- *SiH4 → *SiH3 + *H over Cu(111): harmonic transition-state theory on RPBE//rev-vdW-DF2 (remark: the reactant is unbound in this method, so this means little) log₁₀ of the forward rate constant kf (s⁻¹) at 200 °C 13.0, log₁₀ of the forward rate constant kf (s⁻¹) at 300 °C 13.1, log₁₀ of the forward rate constant kf (s⁻¹) at 400 °C 13.1
- δ-Ni2Si(100) (axes b < a < c), Ni-terminated: cyclo[C(CH2CH3)(SiI)CHCHCHCH]* → cyclo[C(CH2CH3)(Si)CHCHCHCH]* + I*: harmonic transition-state theory on rev-vdW-DF2 (remark: this method missed its lab check on barriers) log₁₀ of the forward rate constant kf (s⁻¹) at 200 °C 11.5, log₁₀ of the forward rate constant kf (s⁻¹) at 300 °C 11.7, log₁₀ of the forward rate constant kf (s⁻¹) at 400 °C 11.9, log10 of the reverse rate constant in s⁻¹ at 300 °C, per site at unit coverages 3.0
- InGaZnO4 (amorphous, low density, 5.53 g/cm³), Zn atom (bonded to 4 O; 2.66 Å from the defect) at interstitial H (charge -1; as H on metal; nearest metals In at 1.7 Å, Zn at 2.7 Å, In at 2.7 Å, Zn at 3.9 Å and Ga at 3.9 Å): r²SCAN (remark: not checked against measurements; a learned potential made the glass; usually not the lowest form at this charge; includes a lasting rearrangement of the glass; without the cell's charged background, about 0.2 eV higher per unit of positive charge; with the core hole its sign may differ) initial-state ΔBE(Zn 1s) vs. the Zn mean in the defect-free film -0.10 eV, initial-state ΔBE(Zn 1s) vs. the same atom without the defect -0.10 eV
- baddeleyite-type HfO2, Be at the Hf position, charge -2, C1 symmetry, atom: the defect's Be, with 3 O and 1 Hf as neighbours: r²SCAN highest local vibrational mode (LVM) frequency with only this atom allowed to move 886 cm⁻¹, ν̃_E (intermediate-stiffness axis, all other atoms fixed) 701 cm⁻¹, single-atom vibrational frequency in the softest direction with all other atoms frozen 490 cm⁻¹
- N on O's site in amorphous In-Ga-Zn oxide (In:Ga:Zn = 3:2:1), at an O site originally bonded to Ga at 1.82 Å, Zn at 1.88 Å, In at 2.14 Å: HSE06 (remark: a learned potential made the glass; not checked against measurements, and a related check on crystals missed; a single hole may be bound too weakly; one site in one model) effective correlation energy U -0.15 eV
- an O vacancy with added F near the interface of amorphous SiO2 on amorphous InGaZnO4, 2.2 Å into the amorphous InGaZnO4 from interface 1: r²SCAN (remark: one site in one model; a lower structure may be missing; not checked against measurements) F dissociation energy to interstitial F 5.1 Å into a-InGaZnO4, EF at the VBM of a-InGaZnO4 1.12 eV, fluorine binding energy with respect to interstitial F 5.1 Å into amorphous InGaZnO4 (positive = bound), Fermi level in the middle of the amorphous InGaZnO4 band gap 2.16 eV, EB, positive when bound, relative to interstitial F 5.1 Å deep in amorphous InGaZnO4, EF = E_CBM of amorphous InGaZnO4 2.16 eV
- free-standing (110) film of 10 cation layers cut from zinc blende (F-43m) ZnO, hkl relative to a 4.5 Å × 4.5 Å × 4.5 Å cell, unpassivated: r2SCAN+rVV10 (remark: not checked against measurements; the k-mesh can miss a band edge) E_vac − E_CBM(bulk) averaged over both faces 5.12 eV
- HfCp(NMe2)3 adsorbed on bare monoclinic WO3(001), molecular adsorption, coverage 0.92 nm⁻²: RPBE-D3//r2SCAN+rVV10 (remark: not checked against measurements; the gap nearly closes, so it's sensitive to the cell and method) energy of adsorption, negative when adsorption is favorable -1.83 eV
- CCHCHCHCCHO* on Ir(211): optB88-vdW//rev-vdW-DF2 (remark: the same calculation in rev-vdW-DF2 missed its lab check) formation energy referenced to gas-phase CH4, H2O and H2 5.73 eV
- amorphous SiO2 (4.1 OH/nm²), etch step (*O)SiF3 + H2O(g) → *OH + SiF3(OH)(g) (H2O breaking the last Si-O back bond; once the site has reacted with 1 HF), Si site with initial d(Si–F) = 1.56, 1.57, 1.57 Å and d(Si–O) = 1.59 Å, 1.45 nm² supercell: r2SCAN+rVV10 (remark: this method missed its lab check on barriers; a higher saddle may lie on the way; one patch of a glass that a learned potential made; one site of one small amorphous model; the surface is metastable, as it has a lower form) reaction barrier with respect to the adsorbed reactant 1.19 eV, energy of the transition state relative to the isolated reactants 0.38 eV, transition-state energy relative to the adsorbed products 1.01 eV
- C2H2 adsorbed on Rh(111) precovered with 15.9 Si per nm², 1.01 nm² cell: RPBE//rev-vdW-DF2 (remark: the same calculation in rev-vdW-DF2 missed its lab check on clean surfaces) Ead (negative = bound) -1.42 eV, ΔΔE_ads vs. clean surface (positive = weaker binding) 0.68 eV
- the gas-phase reaction TiF4(py) → TiF4 + pyridine, py: pyridine: CCSD(T)//PBE0-D3(BJ) (remark: not checked against measurements) enthalpy of bond dissociation at 298 K 89.9 kJ mol⁻¹